| formula | space group | system | theory | result |
|---|---|---|---|---|
| Mg₇SiN₆ | Ibam | electrons as charge carriers | HSE06 + spin-orbit coupling | Seebeck coefficient at 300 K (doping 1e+18 per cm³) -330 μV/K; Seebeck coefficient at 300 K (doping 1e+19 per cm³) -149 μV/K; Seebeck coefficient at 300 K (doping 1e+20 per cm³) -41 μV/K |
| BeZnGe₂As₄ | I4̄ | electrons as charge carriers | HSE06 + spin-orbit coupling | Seebeck coefficient at 300 K (doping 1e+18 per cm³) -370 μV/K; Seebeck coefficient at 300 K (doping 1e+19 per cm³) -187 μV/K; Seebeck coefficient at 300 K (doping 1e+20 per cm³) -87 μV/K; Seebeck coefficient at 300 K (doping 1e+21 per cm³) -49 μV/K |